DFT results

HSE06 (relaxed in HSE06) predicts that amorphous tin zinc oxide (Sn:Zn = 1:1 in atomic ratio) with interstitial hydrogen (sample #1 (155 atoms), Fermi level at the CBM, relative to ½H2) (remark: a learned potential made the glass; the activation energy is too high, to judge by measurements on In-Ga-Zn oxides) has a formation plus migration energy for long-range diffusion, from the lowest-energy site, charge state +1 of 0.19 eV.
DD-PBE0 gives H_i defect in amorphous In-Si-Zn oxide, cation ratio In:Si:Zn = 3:1:2 (sample average, E_F set to the CBM, μ = ½E(H2)) (remark: a learned potential made the glass; the activation energy is too high, to judge by measurements on In-Ga-Zn oxides) a formation plus migration energy for long-range diffusion, from the lowest-energy site, charge state +1 of 0.66 eV.